Calculated properties

PBEsol, Reuss's bound at 300 K run on tetragonal dysprosium magnesium silicide Dy2MgSi2 (space group No. 127) finished: bulk modulus in the Reuss approximation at 300 K calculated with the PBEsol functional = 81 GPa
PBEsol, Reuss's bound at 300 K run on cubic ordered Ga0.25Al0.75 (space group No. 221) finished: bulk modulus in the Reuss approximation at 300 K calculated with the PBEsol functional = 66 GPa
PBEsol, Reuss's bound at 300 K run on cubic Er3Sc intermetallic (space group No. 221) finished: bulk modulus in the Reuss approximation at 300 K calculated with the PBEsol functional = 45 GPa
PBEsol, Reuss's bound at 300 K run on tetragonal protactinium arsenide PaAs2 (space group No. 129) finished: bulk modulus in the Reuss approximation at 300 K calculated with the PBEsol functional = 114 GPa
PBEsol, Reuss's bound at 300 K run on orthorhombic Ga2Al5Ge3Sb6 (space group No. 44) finished: bulk modulus in the Reuss approximation at 300 K calculated with the PBEsol functional = 52.6 GPa
PBEsol, Reuss's bound at 300 K run on tetragonal terbium nickel germanide TbNi2Ge2 (space group No. 139) finished: bulk modulus in the Reuss approximation at 300 K calculated with the PBEsol functional = 126.5 GPa
PBEsol, Reuss's bound at 300 K run on cubic cesium sodium rhodium fluoride Cs2NaRhF6 (space group No. 225) finished: bulk modulus in the Reuss approximation at 300 K calculated with the PBEsol functional = 34.6 GPa
PBEsol, Reuss's bound at 300 K run on cubic Ba4Bi3 intermetallic (space group No. 220) finished: bulk modulus in the Reuss approximation at 300 K calculated with the PBEsol functional = 25.7 GPa
PBEsol, Reuss's bound at 300 K run on GdIr4B4 (space group P42/n) finished: bulk modulus in the Reuss approximation at 300 K calculated with the PBEsol functional = 243.1 GPa
PBEsol, Reuss's bound at 300 K run on cubic La3Th5 intermetallic (space group No. 229) finished: bulk modulus in the Reuss approximation at 300 K calculated with the PBEsol functional = 42.7 GPa
PBEsol, Reuss's bound at 300 K run on cubic Ti2NbAl intermetallic (space group No. 225) finished: bulk modulus in the Reuss approximation at 300 K calculated with the PBEsol functional = 135 GPa
PBEsol, Reuss's bound at 300 K run on rhombohedral Y2PaCH4 (space group No. 160) finished: bulk modulus in the Reuss approximation at 300 K calculated with the PBEsol functional = 104 GPa
PBEsol, Reuss's bound at 300 K run on tetragonal Cu6P2Se (space group No. 139) finished: bulk modulus in the Reuss approximation at 300 K calculated with the PBEsol functional = 110.9 GPa
PBEsol, Reuss's bound at 300 K run on cubic rubidium protactinium oxide RbPaO3 (space group No. 221) finished: bulk modulus in the Reuss approximation at 300 K calculated with the PBEsol functional = 139 GPa
PBEsol, Reuss's bound at 300 K run on cubic ZrAuAl intermetallic (space group No. 216) finished: bulk modulus in the Reuss approximation at 300 K calculated with the PBEsol functional = 125 GPa
PBEsol, Reuss's bound at 300 K run on orthorhombic holmium iridium germanide HoIrGe2 (space group No. 71) finished: bulk modulus in the Reuss approximation at 300 K calculated with the PBEsol functional = 132.1 GPa
PBEsol, Reuss's bound at 300 K run on cubic magnesium rhodium arsenide Mg5Rh8As3 (space group No. 221) finished: bulk modulus in the Reuss approximation at 300 K calculated with the PBEsol functional = 147.9 GPa
PBEsol, Reuss's bound at 300 K run on rhombohedral Al2BC (space group No. 166) finished: bulk modulus in the Reuss approximation at 300 K calculated with the PBEsol functional = 151 GPa
PBEsol, Reuss's bound at 300 K run on GdCo3B2 (space group P6/mmm) finished: bulk modulus in the Reuss approximation at 300 K calculated with the PBEsol functional = 213.8 GPa
PBEsol, Reuss's bound at 300 K run on orthorhombic LiSi2P3 (space group No. 44) finished: bulk modulus in the Reuss approximation at 300 K calculated with the PBEsol functional = 65 GPa
PBEsol, Reuss's bound at 300 K run on cubic LiMoZn6 intermetallic (space group No. 225) finished: bulk modulus in the Reuss approximation at 300 K calculated with the PBEsol functional = 108.1 GPa
PBEsol, Reuss's bound at 300 K run on tetragonal lanthanum ruthenium silicide LaRuSi3 (space group No. 107) finished: bulk modulus in the Reuss approximation at 300 K calculated with the PBEsol functional = 120.8 GPa
PBEsol, Reuss's bound at 300 K run on SrTaN2 (space group R-3m) finished: bulk modulus in the Reuss approximation at 300 K calculated with the PBEsol functional = 187.6 GPa
PBEsol, Reuss's bound at 300 K run on Si8BAs (space group P1) finished: bulk modulus in the Reuss approximation at 300 K calculated with the PBEsol functional = 97 GPa